First-principles data

formula	space group	case	theory	remark	result	experimental value
tetragonal Cd5 O1 S4	I-4m2	-	r2SCAN	-	bulk elastic modulus 67 GPa	-
ZnTiN2	Cm	(010) surface	r²SCAN+rVV10	-	ionization energy 4.66 eV	-
hexagonal F6 Si1 Tl2	P6_3mc	-	r2SCAN	-	Wulff-averaged surface energy 0.16 J/m²; elongation of the Wulff polyhedron 1; formation energy ΔE_f for a 5 nm crystallite -2.849 eV atom⁻¹	-
Co2ZnGe	Fm-3m	-	r2SCAN	-	computed band gap 0.00 eV	-
rhombohedral As6 O25 Ti5	R-3	neutral V_O center, O-rich limit	HSE06	-	defect formation enthalpy ΔH_f 1.94 eV	-
triclinic K9HC13O(OH)8	P-1	-	r²SCAN+rVV10	with most of the surface rearranged	Wulff-averaged surface energy 0.44 J/m²; dominant facet family's share of the equilibrium crystal shape (ECS) area 44 %; equilibrium crystal shape (ECS) flatness 1.22; elongation of the Wulff polyhedron 3.33; degree of sphericity of the equilibrium crystal habit 0.68; formation energy ΔE_f for a 5 nm crystallite -0.890 eV atom⁻¹	-
ZnO2	Pa-3	-	PBEsol	-	formation energy -0.80 eV atom⁻¹	formation enthalpy = -300 kJ/mol
orthorhombic Ba1 Cs2 O4 Si1(001)	Cmce	-	r2SCAN	-	surface formation energy 0.44 J/m²	-
VCr2C2H	P-3m1	-	PBEsol	-	V/N 7.9 Å³ per atom	-
orthorhombic Ca3 Ge1 S4	Pmmn	-	HSE06	-	V/N 22.7 Å³ per atom	-
monoclinic B1 Fe3 Ga1(001)	C2/m	-	r2SCAN	-	surface formation energy 1.07 J/m²	-
tetragonal As2 Hg2 In1 Se6	P-42c	-	r²SCAN+rVV10	-	computed band gap 1.72 eV	-
trigonal B2 Hf1 N2 O9 Sn3 Ti2	P312	-	HSE06	-	computed band gap 2.51 eV	-
Y3AsTe3	I4132	-	r²SCAN+rVV10	-	net magnetization 0.00 μB per atom	-
rhombohedral B4 Hf2 N4 Zr5(0001)	R-3m	-	r2SCAN	-	surface formation energy 2.39 J/m²	-
BaSc2OsGe	P4/nmm	-	r2SCAN	-	theoretical density 6.71 g/cm³; crystal binding energy relative to isolated atoms 5.10 eV atom⁻¹; density of states at the Fermi level 0.057 per eV per atom	-